Computed values

When the etch step (*O)Si(OH)3 + H2O(g) + H2O(g) → *OH + H2O(g) + Si(OH)4(g) (H2O breaking the last Si-O back bond, with a second H2O as the proton's relay; once the site has reacted with 2 H2O) on α-quartz SiO2(10-10) with 7.6 vicinal silanols per nm² (1.31 nm² cell) is calculated with HSE06-D3(BJ)//r²SCAN+rVV10 (remark: other bonds change too), the calculated electronic gap of the thin product slab (surface states included, no gas-phase products present) is 7.44 eV, the highest occupied energy level of the slab relative to vacuum after the reaction step and removal of any gaseous product is -9.07 eV and the lowest unoccupied energy level of the slab relative to vacuum after the reaction step and removal of any gaseous product is -1.63 eV.
When the reaction GeH3C4H9(g) → GeH2C4H9* + H* (dissociative adsorption) at neighbouring atoms of two dimers in one row (bare Si and bare Si) on clean Si(001)-2×1 (2.36 nm² cell) is calculated with r²SCAN+rVV10 (remark: a state with two lone dangling bonds may have a lower, spin-polarized form; its k-points omit Γ, so the gap may be too wide), the calculated thin-slab E_g including surface states in the adsorbed-product state is 0.58 eV.
We ran HSE06-D3(BJ)//r²SCAN+rVV10 on the etch step (*N)Si(OH)3 + H2O(g) → *NH + Si(OH)4(g) (H2O breaking the last Si-N back bond; once the site has reacted with 2 H2O; the site also has a dative bond to *NH2) on β-Si₃N₄(101̄0) with 4.5 × 10¹⁴ NH₂/cm² and 4.5 × 10¹⁴ NH/cm² (1.32 nm² cell) and found that its calculated E_g of the thin slab before reaction, surface states included is 4.69 eV, its position of the slab's highest filled level prior to reaction, with the vacuum level set to zero is -5.67 eV, its position of the slab's lowest empty level prior to reaction, with the vacuum level set to zero is -0.98 eV, its calculated electronic gap of the thin product slab (surface states included, no gas-phase products present) is 4.59 eV, its highest occupied energy level of the slab relative to vacuum after the reaction step and removal of any gaseous product is -5.49 eV and its lowest unoccupied energy level of the slab relative to vacuum after the reaction step and removal of any gaseous product is -0.89 eV.
When the reaction Al(CH3)2* → AlCH3* + CH3* (decomposition of an adsorbed fragment; the group's CH3 moves to a surface Ga atom that is bonded to its site, and its Al atom bonds to a surface P atom that is two bonds from its site) at two bonded surface atoms (Ga-CH3 and P-Al(CH3)2) on otherwise clean GaP(110) (1.25 nm² cell) is calculated with HSE06-D3(BJ)//r²SCAN+rVV10 (remark: its k-points omit Γ, so the gap may be too wide; the surface rearranged as it relaxed), the calculated energy gap of the thin slab including surface states at the reaction's saddle point is 2.39 eV and the calculated thin-slab E_g including surface states in the adsorbed-product state is 2.46 eV.